Computed values

We ran DFT-LDA on rutile TiO2 (-0.5% equibiaxial strain in (001)) and found that its lowest optical phonon at the zone centre (negative if imaginary) is 95.88 cm⁻¹. When a 2D sheet of CrAlBr6 (in the CrFeBr6 lattice) is calculated with GGA-PBEsol, the mean distance to the nearest neighbour is 2.491 Å, the height between the outermost atoms is 2.853 Å and the mean distance from the Al site to its 6 nearest neighbours is 2.500 Å. We ran r²SCAN+rVV10 on Ge2C3 in R3m, #160 (pressure: 6 GPa) and found that its density of states within about 0.2 eV of the Fermi level is 0.149 states/eV per atom. When Co2Ni5 in Immm (+2% uniaxial strain along [100], other dimensions held) is calculated with GGA-PBEsol, the net magnetic moment is 0.91 μB/atom. When Cd4SSeTe2 in Pm, #6 (-2.4% equibiaxial strain in (001)) is calculated with Stillinger-Weber (force field), the energy relative to the unstrained cell is 10.07 meV/atom and the mean in-plane stress, positive in tension is -2.286 GPa. When CaSrTi2O6 in Amm2, #38 is calculated with r2SCAN meta-GGA, the calculated band gap is 2.51 eV. When MgCoGeO4 in Imma, #74 ((010)-plane biaxial strain: +1%, cell clamped out of plane) is calculated with HSE06 hybrid DFT, the net magnetic moment is 0.00 μB/atom. We ran vdW-DF-cx on Ni4SiGe3 in Pmn21 (+3% uniaxial strain along [001], other dimensions held) and found that its density of states within about 0.4 eV of the Fermi level is 0.317 states/eV per atom.